Computed values

With r2SCAN, we obtain for MoV2O8 (Pmmn, #59) an ε_∞ of 5.51, a min. optical phonon freq. of -104 1/cm, a highest Γ-point phonon frequency including LO–TO splitting of 1088 1/cm, a maximum refractive index n over all polarization directions of 2.55 and a maximum principal value of the vanadium Born effective charge tensor of 7.15 e.
Calculations on KI2O5F (Pc, #7) with r2SCAN yield an ε_∞ of 3.23.
With r2SCAN, we obtain for LuTlRb2F6 (Fm-3m, #225) an ε_∞ of 2.29, a lowest optical phonon frequency ω_opt(Γ) of -96 1/cm and a highest Γ-point phonon frequency including LO–TO splitting of 516 1/cm.
Calculations on W2Sr3O9 (R-3c, #167) with r2SCAN yield an ε_∞ of 3.84, a lowest optical phonon frequency ω_opt(Γ) of -106 1/cm and a highest Γ-point phonon frequency including LO–TO splitting of 881 1/cm.
With r2SCAN, we obtain for GeSi2O6 (P42/mnm) an ε_∞ of 3.49, a lowest optical phonon frequency ω_opt(Γ) of 197 1/cm, a highest Γ-point phonon frequency including LO–TO splitting of 975 1/cm and a mean wavenumber of the polar vibrational modes of 437 1/cm.
With r2SCAN, we obtain for RhCuRb2Br6 (I4/m, #87) an ε_∞ of 9.05.
Calculations on MoNaO3F (Pc, #7) with HSE06 yield an ε_∞ of 3.01, a lowest optical phonon frequency ω_opt(Γ) of -49 1/cm and a highest Γ-point phonon frequency including LO–TO splitting of 1025 1/cm.
Calculations on BiLiSe2 (I41/amd, #141) with r2SCAN yield an ε_∞ of 21.43, a lowest optical phonon frequency ω_opt(Γ) of -40 1/cm and a highest Γ-point phonon frequency including LO–TO splitting of 236 1/cm.
Calculations on PbGe2Br3Cl3 (P1, #1) with r2SCAN yield an ε_∞ of 4.45.
With r2SCAN, we obtain for AlNaF4 (P21/m, #11) an ε_∞ of 1.89, a min. optical phonon freq. of 53 1/cm, a highest Γ-point phonon frequency including LO–TO splitting of 833 1/cm and a reciprocal effective permittivity for polarons (1/ε∞ − 1/ε0) of 0.402.
Calculations on Ba2Tl2O5 (Pnma, #62) with r2SCAN yield an ε_∞ of 5.47, a lowest optical phonon frequency ω_opt(Γ) of 32 1/cm, a highest Γ-point phonon frequency including LO–TO splitting of 607 1/cm and a mean wavenumber of the polar vibrational modes of 119 1/cm.
Calculations on CdAgTlSe2 (P3m1, #156) with r2SCAN yield an ε_∞ of 9.37.
Calculations on defect chalcopyrite Ga2HgS4 with r2SCAN yield an ε_∞ of 6.07, a lowest optical phonon frequency ω_opt(Γ) of 54 1/cm and a highest Γ-point phonon frequency including LO–TO splitting of 387 1/cm.
Calculations on LaBiSb2O8 (C2) with r2SCAN yield an ε_∞ of 4.51, a lowest optical phonon frequency ω_opt(Γ) of 86 1/cm, a highest Γ-point phonon frequency including LO–TO splitting of 718 1/cm and a mean wavenumber of the polar vibrational modes of 162 1/cm.
With r2SCAN, we obtain for V2NaK3O7 (C2/m, #12) an ε_∞ of 2.86.
With r2SCAN, we obtain for Lu4B6O15 (R3) an ε_∞ of 2.66, a lowest optical phonon frequency ω_opt(Γ) of 58 1/cm and a highest Γ-point phonon frequency including LO–TO splitting of 1415 1/cm.
Calculations on ZrBr2 (C2/m, #12) with r2SCAN yield an ε_∞ of 10.57.
Calculations on MoW2Cs6O12 (C2/m, #12) with r2SCAN yield an ε_∞ of 2.68, a lowest optical phonon frequency ω_opt(Γ) of 33 1/cm and a highest Γ-point phonon frequency including LO–TO splitting of 933 1/cm.
Calculations on ZrNI (I-4m2, #119) with r2SCAN yield an ε_∞ of 5.92.
Calculations on cubic Na3SbSe4 (I-43m) with r2SCAN yield an ε_∞ of 5.28, a lowest optical phonon frequency ω_opt(Γ) of 55 1/cm, a highest Γ-point phonon frequency including LO–TO splitting of 266 1/cm and a mean wavenumber of the polar vibrational modes of 66 1/cm.
With r2SCAN, we obtain for orthorhombic SnCl2 an ε_∞ of 4.34, a lowest optical phonon frequency ω_opt(Γ) of 11 1/cm and a highest Γ-point phonon frequency including LO–TO splitting of 268 1/cm.
Calculations on Na3VO4 (P-43m) with r2SCAN yield an ε_∞ of 2.57, a lowest optical phonon frequency ω_opt(Γ) of 131 1/cm and a highest Γ-point phonon frequency including LO–TO splitting of 884 1/cm.
Calculations on AgAcTe2 (P-421m, #113) with r2SCAN yield an ε_∞ of 7.57.
Calculations on MgLi2F4 (Fd-3m, #227) with r2SCAN yield an ε_∞ of 1.95, a min. optical phonon freq. of 156 1/cm, a highest Γ-point phonon frequency including LO–TO splitting of 657 1/cm and a reciprocal effective permittivity for polarons (1/ε∞ − 1/ε0) of 0.376.
Calculations on AcOBr (P4/nmm, #129) with PBEsol yield an ε_∞ of 4.56, a lowest optical phonon frequency ω_opt(Γ) of 87 1/cm, a highest Γ-point phonon frequency including LO–TO splitting of 496 1/cm and a mean wavenumber of the polar vibrational modes of 115 1/cm.
Calculations on SnZr3O8 (P2, #3) with r2SCAN yield an ε_∞ of 4.56, a lowest optical phonon frequency ω_opt(Γ) of 125 1/cm, a highest Γ-point phonon frequency including LO–TO splitting of 768 1/cm and a mean wavenumber of the polar vibrational modes of 217 1/cm.
Experiment gives H2O (ice I, P63/mmc) an electronic permittivity of 1.72 (243 K, square of optical refractive index). With r2SCAN, we obtain for proton-ordered ice Ic (H2O) an ε_∞ of 1.79, a lowest optical phonon frequency ω_opt(Γ) of 272 1/cm and a highest Γ-point phonon frequency including LO–TO splitting of 3377 1/cm.
Calculations on Na5LiO2Se (P4/mmm) with r2SCAN yield an ε_∞ of 3.14, a lowest optical phonon frequency ω_opt(Γ) of 103 1/cm, a highest Γ-point phonon frequency including LO–TO splitting of 828 1/cm, a wavenumber of the lowest infrared-active vibration of 117 1/cm and a static birefringence Δn(0) of 0.25.
Calculations on K3BC2N2 (Imm2, #44) with r2SCAN yield an ε_∞ of 3.49.
With r2SCAN, we obtain for Rb3AsO4 (Pnma, #62) an ε_∞ of 2.54.
With r2SCAN, we obtain for SrO2 (I4/mmm) an ε_∞ of 3.10, a lowest optical phonon frequency ω_opt(Γ) of 111 1/cm, a highest Γ-point phonon frequency including LO–TO splitting of 933 1/cm, a wavenumber of the lowest infrared-active vibration of 170 1/cm and a static birefringence Δn(0) of 0.51.
Calculations on CaTl2O4 (Cmcm, #63) with r2SCAN yield an ε_∞ of 6.02, a lowest optical phonon frequency ω_opt(Γ) of -47 1/cm and a highest Γ-point phonon frequency including LO–TO splitting of 570 1/cm.